Computed values

When ZnVO3 (Cmcm) is calculated with r2SCAN, the largest spin moment on one atom is 1.031 μB. We ran LDA on B20 RuGe and found that its lowest optical phonon at the zone centre (negative if imaginary) is 119.0 cm⁻¹.